{"formula": "MgAg3", "sg": "I4/mmm", "case": "neutral Ag vacancy (site 2 of 2), 32-atom cell, Ag-rich", "xc": "PET-MAD-S 1.6 (machine-learned potential)", "E_f [eV]": 0.82}
{"formula": "HfZr3CN3", "sg": "R3m, no. 160", "case": "neutral Zr antisite on the Hf site (Zr_Hf), 32-atom cell, from the pure elements", "xc": "MACE-MPA-0 (machine-learned potential)", "E_f [eV]": 0.18}
{"formula": "ordered AlAs0.5Sb0.5", "sg": "P-4m2, no. 115", "case": "neutral vacancy on the Sb sublattice (V_Sb), 32-atom cell, from the pure elements", "xc": "r2SCAN meta-GGA", "remark": "doubtful: it includes the strain energy of another functional's geometry", "E_f [eV]": 3.32}
{"formula": "Al2CO", "sg": "P-6m2, no. 187", "case": "neutral vacancy on the O sublattice (V_O), 32-atom cell, from the pure elements", "xc": "SevenNet-0 (machine-learned potential)", "E_f [eV]": 4.77}
{"formula": "GeBi2Te4", "case": "neutral Bi vacancy (site 1 of 2) in a sheet, under +1% of biaxial strain in its plane, 28-atom cell, from the pure elements", "xc": "PET-OMat-S (machine-learned potential)", "E_f [eV]": 0.88}
{"formula": "HfTiB2", "sg": "P21/m", "case": "neutral O interstitial, 32-atom cell, from the pure elements", "xc": "DFT (PBE)", "E_f [eV]": -3.02}
{"formula": "ordered Mo0.5W0.5Te2", "sg": "P-1, no. 2", "case": "neutral vacancy on the Te sublattice (V_Te) (site 1 of 4), 24-atom cell, from the pure elements", "xc": "optB88-vdW", "remark": "doubtful: it includes the strain energy of another functional's geometry", "E_f [eV]": 2.83}
{"formula": "ordered SnS1.25Se0.75", "sg": "P1, no. 1", "case": "neutral S self-interstitial (S_i), 24-atom cell, from the pure elements", "xc": "PET-OMat-S (machine-learned potential)", "remark": "doubtful: it includes the strain energy of another functional's geometry", "E_f [eV]": 1.75}
{"formula": "TiNbC", "sg": "P3m1", "case": "neutral Nb vacancy, 27-atom cell, from the pure elements", "xc": "DFT (PBEsol)", "E_f [eV]": 4.81}
{"formula": "ordered Cd0.25Zn0.75O", "sg": "P3m1, no. 156", "case": "neutral vacancy on the O sublattice (V_O) (site 1 of 4), 32-atom cell, from the pure elements", "xc": "DFT (PBEsol)", "E_f [eV]": 4.29}
{"formula": "ordered Sc0.5In0.5N", "sg": "R-3m, no. 166", "case": "neutral vacancy on the Sc sublattice (V_Sc), 28-atom cell, from the pure elements", "xc": "DFT (PBE)", "remark": "doubtful: it includes the strain energy of another functional's geometry", "E_f [eV]": 8.51}
{"formula": "GeSi2", "sg": "P3m1", "case": "neutral Ge vacancy (next to 4 Si), 36-atom cell, Ge-rich", "xc": "DFT (PBE)", "remark": "doubtful: it includes the strain energy of another functional's geometry", "E_f [eV]": 1.20}
{"formula": "CsCl-type IrGa", "sg": "Pm-3m, no. 221", "case": "neutral Ga antisite on the Ir site (Ga_Ir), 32-atom cell, Ir-rich", "xc": "PET-OMat-S (machine-learned potential)", "E_f [eV]": 2.55}
{"formula": "SnPtS4", "sg": "P2/m, no. 10", "case": "neutral vacancy on the S sublattice (V_S) (next to 2 Pt and 1 Sn), under -2.25% of biaxial strain in the (001) plane ({10-10} on the underlying hexagonal axes), 24-atom cell, from the pure elements", "xc": "PBE+D3(BJ)", "E_f [eV]": 2.04}
{"formula": "La4Sb3", "sg": "I-43d, no. 220", "case": "neutral vacancy on the Sb sublattice (V_Sb), 28-atom cell, La-rich", "xc": "WC", "remark": "doubtful: it includes the strain energy of another functional's geometry", "E_f [eV]": 1.21}
{"formula": "AlBNP", "sg": "P-6m2", "case": "neutral B-on-P antisite, under +1.5% of biaxial strain in the (0001) plane (on the ordered crystal's own axes), 48-atom cell, from the pure elements", "xc": "r2SCAN+rVV10", "remark": "doubtful: it includes the strain energy of another functional's geometry", "E_f [eV]": 2.41}
{"formula": "Hf5CN4", "sg": "R-3m, no. 166", "case": "neutral vacancy on the Hf sublattice (V_Hf) (site 3 of 3), 30-atom cell, from the pure elements", "xc": "PET-OMat-S (machine-learned potential)", "E_f [eV]": 2.04}
{"formula": "GaAl3O6", "sg": "Cm", "case": "neutral O vacancy (site 5 of 6), 30-atom cell, from the pure elements", "xc": "RPBE", "remark": "doubtful: it includes the strain energy of another functional's geometry", "E_f [eV]": 4.76}
{"formula": "In3GaTe2Se2", "sg": "P3m1, no. 156", "case": "neutral vacancy on the In sublattice (V_In) (site 3 of 3), 32-atom cell, from the pure elements", "xc": "DFT-LDA", "remark": "doubtful: it includes the strain energy of another functional's geometry", "E_f [eV]": 2.02}
{"formula": "SiGe5N8", "sg": "Pm", "case": "neutral Ge vacancy (site 4 of 5), 28-atom cell, from the pure elements", "xc": "DFT (PBE)", "remark": "doubtful: it includes the strain energy of another functional's geometry", "E_f [eV]": 8.68}
{"formula": "1T-TiSe2", "sg": "P-3m1, no. 164", "case": "neutral H interstitial (H_i), 27-atom cell, Ti-rich", "xc": "MACE-MPA-0 (machine-learned potential)", "remark": "doubtful: it includes the strain energy of another functional's geometry", "E_f [eV]": 0.64}
{"formula": "ThAu", "sg": "Cmcm, no. 63", "case": "neutral vacancy on the Th sublattice (V_Th), under +1.5% of biaxial strain in the (001) plane, 24-atom cell, Au-rich", "xc": "DFT (PBEsol)", "E_f [eV]": 1.64}
{"formula": "ordered ZnTe0.25Se0.75", "sg": "R3m, no. 160", "case": "neutral Zn antisite on the Se site (Zn_Se) (site 3 of 3), 32-atom cell, from the pure elements", "xc": "r2SCAN meta-GGA", "remark": "doubtful: it includes the strain energy of another functional's geometry", "E_f [eV]": 4.28}
{"formula": "ZnCd3S4", "sg": "Cm", "case": "neutral Zn-on-Cd antisite (site 1 of 3), 32-atom cell, from the pure elements", "xc": "SevenNet-0 (machine-learned potential)", "E_f [eV]": -0.26}
{"formula": "TiNbCo4", "sg": "F-43m, no. 216", "case": "neutral vacancy on the Ti sublattice (V_Ti), 24-atom cell, from the pure elements", "xc": "MACE-MPA-0 (machine-learned potential)", "E_f [eV]": 2.80}
{"formula": "galena (PbS)", "sg": "Fm-3m, no. 225", "case": "neutral vacancy on the S sublattice (V_S), 32-atom cell, S-rich", "xc": "DFT-LDA", "remark": "doubtful: it includes the strain energy of another functional's geometry", "E_f [eV]": 2.80}
{"formula": "GaP", "case": "neutral vacancy on the P sublattice (V_P), 32-atom cell, P-rich", "xc": "r2SCAN meta-GGA", "remark": "doubtful: it includes the strain energy of another functional's geometry", "E_f [eV]": 4.20}
{"formula": "TaWC", "sg": "P3m1, no. 156", "case": "neutral vacancy on the Ta sublattice (V_Ta), 27-atom cell, from the pure elements", "xc": "DFT (PBE)", "E_f [eV]": 4.15}
{"formula": "cubic spinel CdIn2O4", "case": "neutral vacancy on the In sublattice (V_In), 28-atom cell, from the pure elements", "xc": "DFT (PBE)", "E_f [eV]": 8.27}
{"formula": "ordered Si0.5Ge0.5", "sg": "Cm, no. 8", "case": "neutral vacancy on the Ge sublattice (V_Ge) (next to 2 Ge and 2 Si), 30-atom cell, Ge-rich", "xc": "DFT-LDA", "E_f [eV]": 3.37}
{"formula": "Al8Te4SeS3", "case": "neutral Se antisite on the Te site (Se_Te) (site 1 of 2) in a sheet, 32-atom cell, from the pure elements", "xc": "SevenNet-0+D3(BJ) (machine-learned potential)", "E_f [eV]": -1.27}
{"formula": "Hg3Zn3Se3Te2S", "sg": "P31m, no. 157", "case": "neutral Hg self-interstitial (Hg_i), 36-atom cell, from the pure elements", "xc": "r2SCAN meta-GGA", "E_f [eV]": 1.80}